DFT results

| Compound | Symmetry | System | Theory | Result |
|---|---|---|---|---|
| Sc6CN2 | C2/m | interstitial He | DFT (r2SCAN) | He binding energy (one added atom) -1.78 eV; relaxation volume of one He interstitial 4.9 Å^3; He-induced change in net cell magnetic moment (one atom added) 0.00 μB |
| CdAu2GeSe2S2 | C2, no. 5 | - | G0W0 with spin-orbit coupling | calculated band gap 2.61 eV |
| Ni5Ir | C2/m, no. 12 | - | DFT (r2SCAN) | ρ 11.90 g/cm³; energy relative to competing phases 15 meV per atom; E_coh per atom 5.06 eV per atom; density of states at the Fermi level 1.11 per eV per atom |
| CdInAsS | R3m, no. 160 | - | r2SCAN+rVV10 | V/N 26.7 Å3/atom |
| TiGe2 | P6222, no. 180 | (10-11)-oriented surface | DFT (r2SCAN) | surface energy 1.25 J m⁻² |
| Chevrel Mo3Se4 | - | (10-11)-oriented surface | r2SCAN+rVV10 | surface energy 0.48 J m⁻² |
| PbVO3 | P4mm, no. 99 | neutral vanadium monovacancy | r2SCAN+U | change in total cell magnetization due to one vacancy 3 μB |
| Pd4As3Se5 | R3, no. 146 | - | DFT (r2SCAN) | ρ 7.40 g/cm³; energy relative to competing phases 15 meV per atom; E_coh per atom 3.49 eV per atom; density of states at the Fermi level 0.44 per eV per atom |
| MgGa2SiN4 | Pmn21, no. 31 | (120)-oriented surface | DFT (PBEsol) | surface energy 1.84 J m⁻² |
| Ca3InN3 | P63/m, no. 176 | - | DFT (r2SCAN) | minimum swap energy ΔE_swap over pairs of unlike atoms 2.19 eV |
| ordered ZnSn0.125Ge0.875TeO6 | P312, no. 149 | - | r2SCANh | magnetic moment 0.00 μB/atom |
| Y2CdGe2 | P4/mbm, no. 127 | (211)-oriented surface | DFT (r2SCAN) | electron work function 3.69 eV |